{"compound": "2H-molybdenum disulphide", "system": "tantalum–chlorine defect pair (TaMo–ClS), 2H polytype, at the measured lattice, charge 0, atom: Mo with 5 S at 2.39 to 2.41 Å and 1 Cl at 2.47 Å, 2.5 Å from the defect", "method": "PBEsol ΔSCF on r2SCAN geometries", "remark": "such values missed their lab check, which had only other elements", "core-level Mo 3d binding-energy shift (relative to the perfect crystal) [eV]": 0.10}
{"compound": "(010)-oriented monoclinic HfO2 between (110)-oriented molybdenum electrodes with an additional 5.6 oxygen atoms per square nanometre", "system": "Mo atom (bonded to 1 Si at 2.47 Å and 12 Mo at 2.62 to 3.15 Å; bonded to the added Si; 2.3 Å into the electrode from the electrode's outer plane) at Si on Mo's site (0.4 Å into the electrode from the electrode's outer plane) in a stack", "method": "PBEsol ΔSCF on r2SCAN geometries", "remark": "atoms' shifts narrowly missed their lab check; one small model of the interface; includes a wider rearrangement of the stack", "core-level Mo 3d binding-energy shift (relative to the same atom without the defect) [eV]": -0.15, "initial-state part of the Mo 3d shift (relative to the same atom without the defect) [eV]": -0.13, "final-state (screening) part of the Mo 3d shift (relative to the same atom without the defect) [eV]": -0.02}